A sheet of Zr4TeS3Se4 was studied in DFT-PBE (remark: doubtful: the cell and its end members may not have kept one structure), where its energy of mixing from ZrSSe and ZrTeSe as such sheets equals 4.037 meV/atom.